Calculated properties

gas-phase dissociative electron attachment e⁻ + MoO(acac)2 → Mo(acac)2 + O⁻, acac: acetylacetonato by ωB97M-V//ωB97X-D3(BJ) (remark: not checked against measurements) → minimum energy thermochemically required for the reaction at 0 K 4.62 eV
regular Hf-O bond near the a-HfO2/a-InGa3Zn2O8 interface, 3.0 Å into the amorphous HfO2 from interface 1, total charge 0, reaction: Hf-O + H2 → Hf-H + H-O by HSE06 + transition-state theory with a kT/h prefactor (remark: one path at one site in one model; the reactants have a lower arrangement; not checked against measurements) → lg(kf/s⁻¹), ZPE-corrected, at 125 °C 8.8, lg(kf/s⁻¹), ZPE-corrected, at 400 °C 10.7
the gas-phase dissociative ionization e⁻ + O2CH → CO2 + H⁺ + 2 e⁻, parent molecule: the neutral radical of the formato ligand by B2GP-PLYP-D3(BJ)//ωB97X-D3(BJ) (remark: not checked against measurements) → minimum energy thermochemically required for the reaction at 0 K 12.81 eV
one Al atom on free-standing graphene with a single C vacancy, at 2% biaxial tension by rev-vdW-DF2 on r2SCAN+rVV10 geometries (remark: not checked against measurements; leaving the opening costs more) → Eb for penetration through the sheet, from the landing site 0.75 eV
the gas-phase reaction TiMe4 + NH3 → TiMe3(NH2) + CH4 by ωB97M-V//PBE0-D3(BJ) (remark: not checked against measurements; the barrier from the reactants' complex may be much higher) → ΔH‡ (298 K), one step, relative to separated reactants 57.2 kJ mol⁻¹, single-step Gibbs energy of the transition state relative to separated reactants at 298 K and 1 bar 101 kJ mol⁻¹, single-step Gibbs energy of the transition state relative to separated reactants at 500 K and 1 bar 130 kJ mol⁻¹, single-step Gibbs energy of the transition state relative to separated reactants at 700 K and 1 bar 157 kJ mol⁻¹
C substituting for Si at the coincidence interface of C54 TiSi2(001) with Si-terminated 3C-SiC(111), substituting on the most open Si site, one solute atom per 0.59 nm², matched at 3:7 surface cells, rotated by 10.7°, SiC strained by 1.6% and 1%, with a the shortest axis and c the longest by DFT (r2SCAN) (remark: not checked against measurements; an idealized interface, with no sites tried inside the SiC; the solute relaxes over 1 Å off that site) → segregation energy relative to a substitutional site in bulk TiSi2 (negative = favorable segregation) -2.53 eV
cubic aluminum [Fm-3m, No. 225], decohesion at a (111) layer of interstitial hydrogen atoms, H coverage of the plane 14.52 atoms nm⁻² or 1 per primitive 1×1 cell, no net cell charge, cleavage through a 2.30 Å interlayer gap by r2SCAN+rVV10 on r2SCAN geometries (remark: the guests by themselves already part the crystal) → change in relaxed work of separation per H atom (bulk-to-surface segregation energy, negative if embrittling) -0.38 eV, change in relaxed work of separation ΔW_sep/W_sep,0 relative to the pure crystal -39.9 %
hydroxyl-terminated α-Al2O3(0001) at a bridging OH coverage of 15.3 nm⁻², Al atom (bonded to 3 Cl, and to O of the surface) of intact adsorbed AlCl3, areal coverage of 0.73 per square nanometer by HSE06 ΔSCF on r2SCAN+rVV10 geometries (remark: its lab check passed, but had no case like this) → aluminum 2p3/2 core-electron binding energy shift (ΔCEBE) from the same level in the substrate 2.15 eV
amorphous phase of InGaZnO4 (270 K/ps quench), O atom (bonded to 1 In and 2 Ga; 3.30 Å from the defect) at an O vacancy holding two H (charge 0; as two H on metals; the missing O was bonded to 2 In and 2 Ga; nearest metals Ga at 1.8 Å, In at 2.1 Å, Ga at 2.4 Å, In at 2.5 Å and In at 3.6 Å) by HSE06 on r2SCAN geometries (remark: such values missed their lab check; a learned potential made the glass) → ¹⁷O NMR quadrupolar coupling parameter C_Q 5.99 MHz
α-cristobalite SiO2(101) with 4.9 single silanols per nm², C atom (in a molecule with no bond to the surface; bonded to 3 H and N; one of 2 alike) of intact adsorbed SiMe3(NMe2), coverage 0.61 per nm² by r2SCAN+rVV10 → smallest bond length d(C–H) 1.09 angstrom, maximum bond distance r_max(C–H) 1.10 angstrom, d(C–N) 1.47 angstrom, height along the surface normal, measured from the adsorbate-free slab's topmost heavy atom 1.7 angstrom
amorphous HfO2 with 6.7 OH per 100 Å² of surface, HfCl4 adsorbed on a full inhibitor layer of butylamine (bound by BuNH2 + OH* → C4H10N* + H2O; 4.2 per nm²), less one molecule per cell,, supercell area of 1.19 nm² by optB88-vdW//r2SCAN+rVV10 (remark: not checked against measurements; includes a rearrangement of the surface; one patch of a glass that a learned potential made) → energy change on adsorption of the intact molecule (negative if bound) -1.95 eV
a 4-atom W cluster on bare Si(100), with buckled dimers (p(2×2)), lowest form found, unreacted with the surface by r2SCAN+rVV10 (remark: this method missed its lab check; an atom lies within the surface; a much lower form may have been missed; rests on an intact structure that is metastable against reacting with the surface; the flat form isn't level) → formation energy per atom with respect to bulk metal 1.96 eV, energy released per atom on forming the adsorbed cluster from free gas-phase atoms (positive if exothermic) 6.40 eV, binding energy relative to separate adsorbed clusters of 2 and 2 atoms (positive if bound) 1.53 eV
Ga2O3 in the amorphous state, Ga atom (bonded to 4 O at 1.84 to 1.87 Å), quenched structure 1, no defects by HSE06 on r2SCAN geometries (remark: such values missed their lab check; a learned potential made the glass; the sign means little, as η is near 1) → NQCC C_Q for Ga-71 13.4 MHz
Pca2₁ HfO2 with 3.12% Te on the cation sites, 0 GPa, Hf31TeO64 quasirandom supercell, single configuration by DFT (LDA) (remark: not checked against measurements) → arithmetic mean of the Voigt and Reuss bulk moduli 235 GPa, VRH shear modulus 118 GPa
the reactant complex of the gas-phase reaction Si(CH3)3(NHSi(CH3)3) + Si(OH)(OSiH3)3 → Si(CH3)3(OSi(OSiH3)3) + Si(CH3)3(NH2), singlet; second reactant: a molecular model of a lone silanol; surface modeled: silica by ωB97X-D3(BJ) → r_Si–N (bond cleaved in the reaction) 1.76 angstrom, Si-N Mayer bond order (bond broken by the reaction) 0.97, r_H–O (bond cleaved in the reaction) 0.99 angstrom, H-O Mayer bond order (bond broken by the reaction) 0.87, d(Si–O) for the bond formed by the reaction 3.59 angstrom, Mayer bond order (MBO) of the Si–O bond created during the reaction 0.02
In-Zn-O in the amorphous phase (In:Zn at. ratio 1:1), O atom (bonded to 3 In; 1.60 Å from the defect) at an O vacancy holding two H (charge +2; as one H on metal and a hydroxyl; the missing O was bonded to 2 In and 1 Zn; nearest metals Zn at 1.9 Å, In at 2.0 Å, In at 2.3 Å, In at 3.2 Å and In at 3.4 Å) by HSE06 on r2SCAN geometries (remark: such values missed their lab check; a learned potential made the glass) → ¹⁷O NMR quadrupolar coupling parameter C_Q 4.47 MHz
the reaction CHCCHCHCCH* → CHCCHCHCC* + H* on Ru(10-11) by RPBE//rev-vdW-DF2 → Ea from the adsorbed reactant 0.65 eV, transition-state energy relative to the gas-phase reactant -4.25 eV
gaseous Ta(SH)4, name: tetrakis(sulfanyl)tantalum by ωB97M-V//ωB97X-D3(BJ) (remark: a ground state's spin is unsure; spin-contaminated) → tantalum 5d content of the orbital containing the added electron in the relaxed negative ion 74 %, hydrogen 1s content of the orbital containing the added electron in the relaxed negative ion 9 %, sulfur 3p content of the orbital containing the added electron in the relaxed negative ion 6 %, tantalum 6s content of the orbital containing the added electron in the relaxed negative ion 5 %, proportion of the additional electron's orbital in the relaxed negative ion not described by the free atoms' occupied shells 5 %, √⟨r²⟩ of the excess-electron orbital at the anion's equilibrium structure 1.8 angstrom
gas-phase reaction HfCl4 + HOSiH2OSiH2OH → Hf(OSiH2OSiH2OH)Cl3 + HCl, path: direct proton transfer from the second OH; second reactant: a molecular model of a pair of neighbouring silanols; surface modeled: silica by r2SCAN-D4//ωB97X-D3(BJ) (remark: not checked against measurements; the saddle lies below the separated products) → ΔH‡(298 K) relative to separated reactants on the singlet surface -66.9 kJ mol⁻¹
gaseous AlOCl2, name: dichlorooxoaluminium by ωB97X-D3(BJ) → ZPVE 0.153 eV
cubic molybdenum [Im-3m, No. 229], Zr_{Mo} by PBEsol + defect scattering theory → Δρ0/c in the dilute limit 1.10 μΩ cm per at.%
trigonal ditantalum nitride [P-31m, No. 162], H interstitial migration, over-barrier hopping only, along the fastest axis, (001) in-plane by RPBE + harmonic transition-state theory on rescaled r2SCAN geometries and vibrations (remark: not checked against measurements; reaching this path from the most stable site may cost more) → base-10 logarithm of the diffusivity D (m²/s) at 100 °C -13.3, base-10 logarithm of the diffusivity D (m²/s) at 400 °C -10.2, base-10 logarithm of the diffusivity D (m²/s) at 800 °C -8.9, Arrhenius activation energy Ea of diffusion at 400 °C 0.49 eV, log10 of the diffusion pre-exponential factor D0 (m²/s) at 400 °C -6.6
(2×1)-reconstructed Ge(100) surface with each dimer atom capped by a single F, etch step F2(g) → F (on a further Ge and a further Ge) + F (on the site's neighbour Ge), with the surface's Ge-Ge parted (the first reaction of F2 near the Ge-Ge dimer bond of (*Ge)2(*GeF)GeF), in-plane cell area of 1.28 nm² by r2SCAN+rVV10 (remark: this method missed its lab check on barriers; another bond may react more easily; no saddle was found; the barrier from the intact adsorbed state is unknown) → barrier height above the first point on the reaction path 0.00 eV
polar o-phase HfO2 with Zr on 25% of cation sites, the dopants occupying neighbouring cation planes one after another, perpendicular to the Pca2_1 c axis, no external stress, supercell composition Hf24Zr8O64 by r2SCAN+rVV10 (remark: not checked against measurements) → mean electronic dielectric constant 4.82